Computed values

formula; symmetry; case; functional; remark; surface formation energy [J/m²]
CuAl2Se4 (copper aluminum selenide); I-42m, tetragonal; (101) facet, film thickness 14.3 Å; DFT-LDA; doubtful: it includes the strain energy of another functional's geometry; 0.8
Ti-Ta-Mo-Al compound TiTaMoAl; P4mm, tetragonal; (110) facet, film thickness 11.5 Å; rev-vdW-DF2; doubtful: it includes the strain energy of another functional's geometry; 2.4
CuGePSe; R3m, rhombohedral; (11-20) facet, film thickness 5.8 Å; PET-OMAD-S (machine-learned potential); -; 0.6
Th-Pd-In compound Th2Pd2In; P4/mbm, tetragonal; (100) facet, film thickness 15.6 Å; HSE03; doubtful: it includes the strain energy of another functional's geometry; 1.5
InB2P2As; P3m1; (11-20) surface, 7.0 Å film; DFT-LDA; doubtful: it includes the strain energy of another functional's geometry; 0.6
CdSiPAs; Cc, monoclinic; (010) facet, film thickness 12.2 Å; DFT (PBEsol); -; 0.7
Ti3AsSe3; P63/m, hexagonal; (10-10) facet, film thickness 8.5 Å; PET-OMat-S (machine-learned potential); -; 0.9
Sc3TiIr4; P4/mmm; (110) surface, 6.6 Å film; DFT (PBEsol); -; 2.1
Ru-Rh compound Ru5Rh; P-6m2, hexagonal; (11-20) facet, film thickness 8.1 Å; SOGGA; doubtful: it includes the strain energy of another functional's geometry; 3.9
Ti-Co-Cu compound Ti6CoCu; I4/mmm, tetragonal; (100) facet, film thickness 8.4 Å; PET-OMat-S (machine-learned potential); -; 1.6
Ga2Al3P5 (gallium aluminum phosphide); C2, monoclinic; (100) facet, film thickness 4.3 Å; HSE06 hybrid DFT; -; 1.2
U2Fe2Sn; P4/mbm; (100) surface, 10.8 Å film; DFT-LDA; doubtful: it includes the strain energy of another functional's geometry; 1.9
Sr-Ni-In compound SrNi4In2; I4/mcm, tetragonal; (101) facet, film thickness 8.3 Å; HSE06 hybrid DFT; doubtful: it includes the strain energy of another functional's geometry; 1.1
Pt-Pd-Ni compound PtPd2Ni4; R3m, rhombohedral; (11-20) facet, film thickness 5.3 Å; r2SCAN meta-GGA; -; 2.0
erbium oxyselenide; P-3m1, trigonal; (11-20) facet, film thickness 3.7 Å; PET-OMat-S (machine-learned potential); -; 0.9
La-Pd-Ni-Sn compound La3Pd2NiSn3; P-62m, hexagonal; (10-10) facet, film thickness 6.6 Å; r2SCAN+rVV10; -; 1.3
SrCu4Sn2; I4/mcm; (101) surface, 5.6 Å film; DFT (PBEsol); -; 1.0
La3RhAl3Ge2 (lanthanum rhodium aluminum germanide); P-62m, hexagonal; (10-10) facet, film thickness 18.7 Å; r2SCAN meta-GGA; -; 1.0
Fe-Pt-Pd compound Fe5Pt3Pd2; P4/mmm, tetragonal; (101) facet, film thickness 10.6 Å; MACE-MPA-0 (machine-learned potential); -; 1.9
Ag-Al compound Ag8Al3; C2/m, monoclinic; (100) facet, film thickness 8.8 Å; r2SCAN meta-GGA; -; 1.2
MgTi2C (magnesium titanium carbide); R-3m, rhombohedral; (11-20) facet, film thickness 6.1 Å; r2SCAN meta-GGA; -; 2.2
W-Pd compound WPd12; Im-3, cubic; (001) facet, film thickness 7.3 Å; PET-MAD-S 1.6 (machine-learned potential); -; 1.9
Cd5SSe3Te; R3m; (11-20) surface, 4.3 Å film; PBEsol+D3; doubtful: it includes the strain energy of another functional's geometry; 0.5
Ta2Mn3Si (tantalum manganese silicide); P63/mmc, hexagonal; (10-10) facet, film thickness 8.3 Å; HISS; doubtful: it includes the strain energy of another functional's geometry; 2.3